Computed values

crystal & symmetry & system & theory & remark & result \\
\hline
Ca2FNiO3 & P4/nmm & - & PET-OMat-S (machine-learned potential) & - & incompressibility 103 GPa \\
La2O5Si & C2/c & ε_biax = -3% in the (001) plane & PBEsol & doubtful & directionally averaged hole effective mass (harmonic mean) 2.607 m₀ \\
Hf3Si4Ta4Ti & Amm2 & ε_biax = -2% in the (001) plane & MACE-MPA-0 (machine-learned potential) & - & cell volume per atom 16.6 A^3/atom \\
K2Au & P6/mmm & - & PET-OMAD-S (machine-learned potential) & without LO-TO splitting & maximum zone-center phonon frequency (no LO-TO splitting) 154 cm^-1 \\
Cu3IrTa4 & Pmmm & uniaxial strain ε = +1.5% along [010] & r²SCAN & - & cell volume per atom 15.1 A^3/atom \\
Hg3Mg3Se4Te2 & P3m1 & - & HSE06 & - & cell volume per atom 30.0 A^3/atom \\
Cr6MoNb & P4/mmm & - & r²SCAN+rVV10 & - & theoretical band gap 0.00 eV \\
BrCo2Na5S4 & I4mm & - & PET-OMat-S (machine-learned potential) & without LO-TO splitting & maximum zone-center phonon frequency (no LO-TO splitting) 284 cm^-1 \\
Zr2Ir2GaAl & P-6m2 & - & HSE06 & - & density of states within about 0.2 eV of the Fermi energy 0.407 states/eV per atom \\
Cs2PbSe6Sn & P1 & ε_biax = +1% in the (001) plane & HSE06 & doubtful: it relaxed to a cell whose proportions differ from the given one's by over 8% & theoretical direct gap Eg,dir 1.500 eV; directionally averaged hole effective mass (harmonic mean) 1.983 m₀; elastic strain energy 0.483 meV per atom; mean in-plane stress (negative in compression) 0.215 GPa \\
Ge2Si3 & Imma & ε_biax = -1% in the (010) plane & r²SCAN & - & theoretical band gap 0.45 eV \\
CdHf & P4/nmm & - & LDA & - & density of states within about 0.2 eV of the Fermi energy 0.614 states/eV per atom; avg. Fermi velocity vF 4.425 10⁵ m/s \\